Computed values

HSE06 predicts that cubic Mo2Rb6O9 (Fm-3m, cubic) has a theoretical electronic band gap of 3.0 eV.

r2SCAN gives orthorhombic Mo2HfO8 (Pmn21, orthorhombic) a theoretical electronic band gap of 3.8 eV.

HSE06 predicts that orthorhombic Rb4P3 (Cmcm, orthorhombic) has a theoretical electronic band gap of 0.8 eV.

G0W0 with spin-orbit coupling gives Zn2AsBr (I-42d) a theoretical electronic band gap of 2.4 eV.

r2SCAN gives tetragonal TiNaKGeO5 (P4/nmm, tetragonal) a theoretical electronic band gap of 3.7 eV.

HSE06 gives triclinic Sc10C4O7 (P-1, triclinic) a theoretical electronic band gap of 1.0 eV.

DD-r2SCANH with spin-orbit coupling gives orthorhombic Be3ZnSe4 (Pmn21, orthorhombic) a theoretical electronic band gap of 4.2 eV.

r2SCAN+rVV10 predicts that tetragonal AlInSb2 (P-4m2, tetragonal) has a theoretical electronic band gap of 1.0 eV.

r2SCAN gives trigonal PbSiC2 (P3m1, trigonal) a theoretical electronic band gap of 0.9 eV.

HSE06 predicts that orthorhombic WBi2O6 (Pca21, orthorhombic) has a theoretical electronic band gap of 3.4 eV.

G0W0 with spin-orbit coupling gives orthorhombic In4Zn5As4Te5 (Imm2, orthorhombic) a theoretical electronic band gap of 1.2 eV.

HSE06 predicts that orthorhombic Ba3Sb2O (Pbam, orthorhombic) has a theoretical electronic band gap of 0.9 eV.

HSE06 gives monoclinic Al4InZnAs5Te (Pc, monoclinic) a theoretical electronic band gap of 2.1 eV.

HSE06 predicts that triclinic TlDy15O25 (P1, triclinic) (remark: 4f levels left out) has a theoretical electronic band gap of 4.1 eV.

r2SCAN gives orthorhombic Sc2BaS4 (Pnma, orthorhombic) a theoretical electronic band gap of 1.7 eV.

r2SCAN+rVV10 predicts that orthorhombic MoW2V2O14 (Pmmn, orthorhombic) has a theoretical electronic band gap of 1.0 eV.